Calculated properties

With TASK on r2SCAN+rVV10 geometries, we obtain for (0001)-oriented wurtzite-type Al₀.₆₇Sc₀.₃₃N between Ru(0001) electrodes at zero bias (8 cation planes thick, ordered alloy with zigzag chains of the rarer cation, hcp Ru strained to fit the film, abrupt single-domain model, with 1/3 N added for each outermost cation at its top interface, polarized away from the top interface) (remark: the same calculation in HSE06 missed its lab check) an EC − EF at the interface that the polarisation points away from of 2.48 eV, an n-type SBH (polarization into the interface) of 2.10 eV, a hole barrier Φh at the interface with negative bound polarization charge of 1.40 eV and a p-type Schottky barrier with polarisation pointing towards the interface of 1.78 eV.